Calculated properties

compound & space group & case & functional & result \\
\hline
monoclinic Ca$_4$IrPt & C2/c & - & GGA-PBEsol & calculated E$_g$ 0.00 eV \\
monoclinic Zr$_2$Ta$_2$WC$_5$ & C2/m & oxygen on the carbon site (OC) (next to 3 Ta and 3 Zr), 1 of 15 replaced & r²SCAN+D3(BJ) & substitution energy E$_{sub}$ -3.30 eV \\